Calculations on MoO2Sn (P3m1) with HSE (remark: doubtful: it includes the strain energy of another functional's geometry) yield a formation energy per atom of -1.03 eV/atom.

Calculations on BaIn2O6Sc (R-3) with MACE-MPA-0 (machine-learned potential) yield a bulk modulus B of 82 GPa.

Calculations on Ge2Hf2Ru (P4/mbm) with r²SCAN yield an average volume per atom of 17.0 Å^3/atom.

Calculations on CoN2O8Sr2 (C2/m) (at 4 GPa) with r²SCAN yield a maximum local spin moment of 2.602 μ_B.